DFT results

[LDA] Co3Se4, (001) film, about 11 Å thick, with Te for the outermost Se: average DOS within approximately ±0.2 eV of the Fermi level = 0.881 states/eV per atom
[PBEsol] bcc barium metal, La on a lattice site, 1 in 32: substitution energy = 0.69 eV
[PBEsol] Se (elemental selenium) (Pbam), (110) face, 14.5 Å film (remark: doubtful): average DOS within approximately ±0.2 eV of the Fermi level = 0.445 states/eV per atom
[r2SCAN] ScSn3 (P63/mmc), neutral C interstitial, 24-atom cell: average DOS within approximately ±0.4 eV of the Fermi level = 0.509 states/eV per atom
[SevenNet-l3i5 (machine-learned potential)] WMo (C2/m), Ta dopant on a W site (next to 4 Mo and 4 W), 1 in 12: substitution energy = -0.55 eV
[PBEsol] Hf3Nb2C2N3 (Imm2): average volume per atom = 11.3 Å3/atom
[SCAN] Al2AsSb (R3m): calculated direct gap Eg,dir = 0.792 eV
[PBEsol] HfZrN2 (P-3m1), Sc dopant on a Zr site, 1 in 8: average DOS within approximately ±0.4 eV of the Fermi level = 0.244 states/eV per atom
[r²SCAN0] pseudocubic cadmium indium selenide, Na dopant on a Cd site, under +1% of biaxial strain in the (001) plane, 1 in 4 (remark: doubtful: a missing or small moment may come from starting with too little spin, or none): calculated maximum bandgap in the neighbourhood of the Fermi energy = 2.128 eV, net magnetic moment of the simulation cell (spin only) = 0.000 Bohr magnetons, largest local spin magnetic moment μ_spin = 0.000 Bohr magnetons; vs measured: undoped CdIn2Se4 (α, P-42m): band gap = 1.55 eV (indirect, photoconductivity)
[LDA] In2Ga3N2As3 (Imm2), (100) face, 7.8 Å film: EA = 4.75 eV
[WC] Cs4PF (Pmn21): average volume per atom = 42.4 Å3/atom
[PBEsol] NbWAl6 (Cmmm), neutral Al on the Nb site, 32-atom cell, from the pure elements: E_f = 2.42 eV
[LDA] NaPtInPb (F-43m), (110) face, 9.7 Å film: average DOS within approximately ±0.2 eV of the Fermi level = 0.330 states/eV per atom
[PBE0@PBE] Sn3S2Se4, two-dimensional (2D) nanosheet: calculated band gap = 2.32 eV
[PBEsol] InGaAl2N4 (P-42m), Hg dopant on an Al site, 1 in 8 (remark: doubtful: the moment doesn't fit the electron count, so bands are partly filled on this k-mesh): net magnetic moment of the simulation cell (spin only) = 0.777 Bohr magnetons, largest local spin magnetic moment μ_spin = 0.086 Bohr magnetons
[PBEsol] GaAl2N3 (P3m1), (11-20) face, 9.4 Å film: ionization potential (IP) = 5.72 eV